Compound & Case & Method & Remark & lg K for complex formation at 25 °C \\
\hline
aqueous equilibrium [Co(H2O)6]³⁺ + C6H5O7³⁻ ⇌ [Co(C6H5O7)(H2O)3] + 3 H2O & ligand, in any protonation state: citrate & r2SCAN-D4/SMD//B3LYP-D4 with 12 explicit outer waters & the same calculation in ωB97M-V/SMD missed its lab check; the method's mean absolute error on like measurements is 1.9 log units & 26.1 \\
Cl⁻ coordination to aqueous [Co(H$_2$O)$_6$]²⁺ forming [CoCl(H$_2$O)$_5$]⁺ and releasing H$_2$O & - & PBE0-D3(BJ)/SMD//B3LYP-D4 with no outer waters & the same calculation in ωB97M-V/SMD missed its lab check; the method's mean absolute error on like measurements is 8.8 log units & 7.8 \\
aqueous equilibrium [Bi(H2O)8]³⁺ + C6H5O7³⁻ ⇌ [Bi(C6H5O7)(H2O)4] + 4 H2O & ligand, in any protonation state: citrate & LC-ωPBE-D3(BJ)/SMD//B3LYP-D4 with no outer waters & the same calculation in ωB97M-V/SMD missed its lab check; the method's mean absolute error on like measurements is 8.8 log units & 34.5 \\
ligand substitution reaction [In(H$_2$O)$_6$]³⁺ + CH$_5$N → [In(CH$_5$N)(H$_2$O)$_5$]³⁺ + H$_2$O in water & ligand, in any protonation state: methylamine & ωB97M-V/C-PCM//B3LYP-D4 with no outer waters & the same calculation in ωB97M-V/SMD missed its lab check & 9.1 \\